elementary step CHCHCHCC* → CHCHCH* + C2* over the Si termination of CoSi$_{2}$(111) covered by an additional 16.1 Si atoms per nm², surface cell area 1.12 nm² by harmonic transition-state theory on RPBE//rev-vdW-DF2 (remark: the surface itself rearranges) => log10 of the forward rate constant in s⁻¹ (200 °C) -3.5, log10 of the forward rate constant in s⁻¹ (300 °C) -0.6, log10 of the forward rate constant in s⁻¹ (400 °C) 1.5